Within HSE06, Ba4SbAs [P4/mmm] (on the lattice of Sr4SbAs) is found to have a computed energy band gap of 0.0 eV. Within vdW-DF3-opt2, Mg₃Y₆Cu₂Ni [Cmmm, orthorhombic] (+1% biaxial (010) strain at constant perpendicular cell length) is found to have a computed energy band gap of 0.0 eV. Within rVV10, Ag2RuBr6 [R-3] is found to have a computed energy band gap of 0.0 eV. Within HSE12, AgCd₂BO₄ [I-42m, tetragonal] is found to have a computed energy band gap of 1.9 eV.